r2SCAN gives VFe2Ir (space group P4/mmm) a net magnetization of 0.92 μ_B/atom.
r2SCAN gives BaBe8As6 (space group R-3) a d_NN(Be–As) of 2.18 Å and a d_NN(Ba–Be) of 3.24 Å.
r2SCAN predicts that Sc2Rh5B2As (space group P4/mbm) has a ΔH_f of -0.88 eV per atom.
r2SCAN+rVV10 predicts that Sc2SnSe4 (space group Fd-3m) has a VB1–VB2 splitting of 0.00 eV.
r2SCAN gives Rb4NaCd3F12 (space group Im-3m) a d_NN(Cd–F) of 2.13 Å, a d_NN(Na–F) of 2.26 Å and a d_NN(Rb–F) of 3.10 Å.
HSE06 predicts that SrAuScTe3 (space group Cmcm) has a theoretical smallest direct gap of 1.08 eV, a theoretical E_g (with SOC) of 0.72 eV and a theoretical minimum direct band gap with spin-orbit coupling of 0.88 eV.
r2SCAN predicts that ZnBeSi2O6 (space group Ibam) has a formation energy relative to the convex hull of 22 meV/atom, a cohesive energy (E_coh) of 5.90 eV per atom and a mass density of 3.08 g/cm^3.
r2SCAN+rVV10 predicts that C18H30Ag6N4O18S2 (space group P-1) has a m_e* (DOS) of 5.4 m_e, an electron effective density of states (Nc) at 300 K of 3.1e+20 cm⁻³, an energy separation between the two lowest conduction bands of 0.94 eV, a m_h of 3.9 m_e, a density-of-states mass m_d* for holes of 4.7 m_e and an effective density of states at the valence band edge at 300 K of 2.5e+20 cm⁻³.
r2SCAN gives CsHgBe2F8 (space group C2/m) a net magnetization of 0.00 μ_B/atom.
r2SCAN+rVV10 gives Bi3InSe6 (space group P21/m) a d_NN(In–Se) of 2.70 Å and a d_NN(Bi–Se) of 2.73 Å.
r2SCAN predicts that C13H19N3O2 (space group P21) has an E_g (r2SCAN, no SOC) of 3.75 eV.
HSE06 gives Ba2Te3O10 (space group C2/m) a theoretical smallest direct gap of 1.41 eV, a theoretical E_g (with SOC) of 1.38 eV and a theoretical minimum direct band gap with spin-orbit coupling of 1.41 eV.
r2SCAN predicts that Ti2Rh5Ga (space group Pbam) has an electronic density of states at the Fermi level N(E_F) of 0.56 per eV per atom.
r2SCAN+rVV10 gives C7H6N6O2 (space group P-1) a formation energy relative to the convex hull of 404 meV/atom, a cohesive energy (E_coh) of 4.87 eV per atom and a mass density of 1.65 g/cm^3.
r2SCAN+rVV10 predicts that C9H7N3OS (space group P-1) has an avg. Bader vol. (C) of 9.3 Å3, an avg. Bader vol. (H) of 5.5 Å3, an avg. Bader vol. (O) of 16.7 Å3, an avg. Bader vol. (N) of 15.8 Å3 and an avg. Bader vol. (S) of 24.6 Å3.
r2SCAN+rVV10 gives Cs2GeTe4 (space group Pnma) a VB1–VB2 splitting of 0.00 eV.
r2SCAN+rVV10 predicts that Cs3BaCd2Cl9 (space group P-3m1) has an average QTAIM charge of Cs of 0.89 e, an average QTAIM charge of Ba of 1.58 e, an average QTAIM charge of Cd of 1.24 e and an average QTAIM charge of Cl of -0.75 e.
r2SCAN predicts that Y2Al3Si (space group Pmm2) has a position of the reflectivity dip of 420 nm and a reflectance at the dip of 48 %.
r2SCAN+U+rVV10 gives Cs2WBr4F2 (space group I4/mmm) an effective mass of electrons of 12.00 m_e.
r2SCAN predicts that VFe6Co (space group P4/mmm) has a ΔH_f of -0.11 eV per atom.
r2SCAN+rVV10 predicts that C10H16N4O5 (space group C2/c) has a d_NN(H–O) of 0.98 Å, a d_NN(H–N) of 1.04 Å, a d_NN(C–H) of 1.08 Å, a d_NN(C–O) of 1.25 Å and a minimum C–C interatomic distance of 1.37 Å.
r2SCAN+U predicts that rhodonite (MnSiO3) has a Mn 3d orbital occupancy per atom of 5.2, an occupied Mn 3d band center relative to the valence band maximum of -2.27 eV, a Si 3p orbital occupancy per atom of 0.9, an occupied Si 3p band center relative to the valence band maximum of -5.80 eV, an O 2p orbital occupancy per atom of 5.2 and an occupied O 2p band center relative to the valence band maximum of -4.13 eV.
r2SCAN gives ZnMnS2 (space group R3m) a formation energy relative to the convex hull of 16 meV/atom, a cohesive energy (E_coh) of 3.69 eV per atom and a mass density of 3.74 g/cm^3.
r2SCAN predicts that TiPd6Al (space group P4/mmm) has an elastic tensor component C11 of 245 GPa, an elastic tensor component C12 of 163 GPa, an elastic tensor component C13 of 161 GPa, an elastic tensor component C33 of 242 GPa, an elastic tensor component C44 of 108 GPa and an elastic tensor component C66 of 106 GPa.